Computed values

r2SCAN run on Ta4Si3 [I-43d], (110) surface finished: γ_surf = 2.01 J/m2
r2SCAN run on BaCuGaP₂ [Pmc2₁, orthorhombic] finished: V/N = 20.4 Å³ per atom
r2SCAN run on ZrTiCr₂Mn₂ [Imm2, orthorhombic] finished: E_form = 0.00 eV/atom
r2SCAN+rVV10 run on Hg3As4O12Cl2 [R-3] finished: V/N = 16.5 Å³ per atom
r2SCAN+rVV10 run on FeScGeSe₅ [P-1, triclinic] finished: ρ = 4.73 g cm⁻³, signed distance to the hull of all other phases (positive above) = 68 meV atom⁻¹, atomisation energy per atom = 4.12 eV/atom
r2SCAN+U run on Ti₃SiO₆ [Pbcm, orthorhombic] finished: magnetic moment per atom = 0.00 μ_B/atom
r2SCAN+rVV10 run on Y₂Ag₃Sb₃ [R3c, rhombohedral] finished: ρ = 7.10 g cm⁻³, atomisation energy per atom = 3.95 eV/atom, electronic DOS g(EF) = 0.037 per eV per atom
r2SCAN run on Mn₃Pd₅ [Cmmm, orthorhombic] finished: ρ = 9.75 g cm⁻³, signed distance to the hull of all other phases (positive above) = 2 meV atom⁻¹, atomisation energy per atom = 4.25 eV/atom, electronic DOS g(EF) = 0.29 per eV per atom
HSE06 run on Ba3IrO6 [I4/m] finished: calculated direct band gap = 2.01 eV
r2SCAN run on Sr₂Ca₂MnTiGe₂O₁₂ (1 0 1) [P1, triclinic] finished: γ_surf = 1.28 J/m2
r2SCAN run on BeFeS2 [R3m] finished: ρ = 3.24 g cm⁻³, signed distance to the hull of all other phases (positive above) = 84 meV atom⁻¹, atomisation energy per atom = 4.39 eV/atom
the learned potential PET-MAD, at its own relaxed structure and not DFT's run on CuGa [P6₃/mmc, hexagonal] finished: equilibrium volume predicted by a machine-learned interatomic potential = 15.16 Å³ per atom, MLFF-predicted E_form after MLFF relaxation = 0.031 eV/atom, energy relative to competing phases from a machine-learning potential at its own optimized geometries = 149 meV atom⁻¹